Na5Sb5P6H2 (space group Cm), +1.5% shear strain between [100] and [010] by GGA-PBE => average electron effective mass 0.45 mₑ
monoclinic HfPtS4 (space group P2/m, No. 10), under biaxial strain of -0.75% in the (100) plane by PBE+D3(BJ) => a-axis lattice constant 5.660 Å, length of lattice vector b 3.569 Å, unit cell dimension c 5.839 Å, density 7.071 g cm⁻³, avg. NN distance rNN 2.443 Å, shortest center-to-vertex distance in the Pt coordination polyhedron 2.415 Å
La7Co3 (space group P63mc), on the lattice of La7Pd3 by r²SCAN => theoretical band-gap energy 0.00 eV
S4TiV, free-standing 2D crystal by GGA-PBE (remark: doubtful) => maximum atom-resolved spin moment 0.324 μ_B
Te2W, free-standing 2D crystal, uniaxial strain εxx = -1.5%, x ∥ shortest lattice vector by GGA-PBE => average electron effective mass 0.32 mₑ
hexagonal CuGdPb (space group P63/mmc, No. 194) by GGA-PBEsol (remark: doubtful) => mean density of states in a window of roughly ±0.2 eV centred on EF 0.406 states/eV per atom, spin polarization around the Fermi energy -16.46 %
Zr2TiC (space group P63/mmc), -0.8% biaxial strain in the (0001) plane by GGA-PBEsol => V/N 16.7 A^3/atom
rhombohedral Ga2In2Se3Te (space group R3m, No. 160) by r²SCAN+D3(BJ) (remark: doubtful: it includes the strain energy of another functional's geometry) => ΔHf -0.55 eV/atom